We ran r²SCAN+D3(BJ) on HfTe2 in P63mc and found that its volume is 31 Å³ per atom. When HfNb2Mo in Immm is calculated with r²SCAN+rVV10, the density of states within about 0.2 eV of the Fermi level is 1.049 states/eV per atom and the mean Fermi velocity is 4.277 10⁵ m/s. When MnFe2MgN in P4/mmm is calculated with LDA+SOC, the computed band gap is 0.0 eV. When Hf4ZrS10 in C2/m (+1.5% shear strain between [010] and [001]) is calculated with LDA, the hole mass (harmonic mean over directions) is 0.738 m_e. When Zn4SSe2Te in R3m is calculated with HSE06, the computed smallest direct gap is 1.393 eV. When Pb4Sn3Te7 in R3m is calculated with SevenNet-0 (machine-learned potential), the lowest optical phonon at the zone centre (negative if imaginary) is 21.53 cm⁻¹. We ran CHGNet 0.3.0 (machine-learned potential) on Ti3Si5Ge in C2 (-2.25% [100] uniaxial strain) and found that its volume is 14 Å³ per atom. When PbZn2SeTe2 in P3m1 is calculated with LDA, the computed smallest direct gap is 0.971 eV. When Li2CdSn in Fm-3m (in the Li2CdGe lattice) is calculated with PBEsol, the elastic constant C44 is 60.69 GPa and the Poisson's ratio (Hill average) is 0.297. We ran r²SCAN-L on Ni9ZnBi2 in P4/mmm and found that its volume is 13 Å³ per atom. We ran HSE06+D3 on CdSn3O4 in I4mm (at 8 GPa) and found that its computed smallest direct gap is 1.580 eV. We ran SG4 on KBa2BiO5 in Immm (ε_biax = -1% in the (010) plane) and found that its volume is 18 Å³ per atom. When GaAl2Sb3 in P3m1 is calculated with WC, the computed band gap is 0.4 eV. We ran WC on Mo2Ag2CoAl3 in P4mm (remark: doubtful: it includes the strain energy of another functional's geometry) and found that its energy of formation is 0.1 eV per atom. We ran PET-OMat-S (machine-learned potential) on Rh6Pt in C2/m and found that its lowest optical phonon at the zone centre (negative if imaginary) is 125.7 cm⁻¹. When Li7Au2 in P-31m is calculated with SevenNet-l3i5 (machine-learned potential), the volume is 18 Å³ per atom. We ran MACE-MPA-0 (machine-learned potential) on CaPtGa6 in P4/mmm and found that its volume is 20 Å³ per atom. We ran SevenNet-0 (machine-learned potential) on In5BP3Sb3 in P3m1 and found that its elastic constant C44 is 9.76 GPa, its Poisson's ratio (Hill average) is 0.362, its Vickers hardness (empirical estimate) is 2.145 GPa, its longitudinal speed of sound in a polycrystal is 3.575 km/s, its transverse speed of sound in a polycrystal is 1.665 km/s and its elastic Debye temperature is 183.4 K. We ran r²SCAN on AuCd5 in P21/m and found that its density is 10.00 g/cm³, its mean distance to the nearest neighbour is 2.937 Å, its lattice constant a is 4.179 Å, its lattice constant b is 8.858 Å, its lattice constant c is 6.840 Å and its β of the conventional cell is 95.55 °. When La4Pt3Au in Pmm2 is calculated with PET-OMat-S (machine-learned potential) (remark: without LO-TO splitting), the top optical phonon is 123 cm⁻¹. When Bi2CuAgO4 in P-6m2 (on the lattice of Y2CuAgO4) is calculated with r²SCAN, the mean distance to the nearest neighbour is 1.981 Å and the mean distance from the Bi site to its 6 nearest neighbours is 2.309 Å. When TlCdSbBr6 in P312 is calculated with r²SCAN, the volume is 36 Å³ per atom. When Ca3MgZn2N2As2 in Pm (in the Ca3CdZn2N2As2 lattice) is calculated with HSE06, the onset of strong absorption (10 per μm) is 2.778 eV, the reflectance at 589 nm is 26.14 %, the refractive index at 589 nm is 3.091, the extinction coefficient at 589 nm is 0.059, the refractive index at 193 nm is 1.593 and the extinction coefficient at 193 nm is 1.831. We ran rVV10 on SiCl2F3Br in Cmce (at 0.5 GPa) and found that its hole mass (harmonic mean over directions) is 2.318 m_e.